DFT results

| compound | space group | theory | result |
|---|---|---|---|
| ZrCu₂Zn₉ | #141 | r²SCAN | enthalpy of formation -0.2 eV/atom |
| La₂NiIr | #38 | r²SCAN | modulus of elasticity in shear 19 GPa; Young's modulus 53 GPa |